Computed values

formula & space group & system & method & remark & PL band width W(0 K) for hole capture by the -1 state [eV] \\
\hline
monoclinic HfO2 & P2_1/c, no. 14 & As at the O position (AsO), 3-fold Hf-coordinated O site, mean distance 2.08 Å, total magnetic moment 1 μB for q = 0 and 0 μB for q = -1 & HSE06 hybrid DFT & one charge is never the lowest (negative U); the host also self-traps holes; such values missed their lab check & 0.49 \\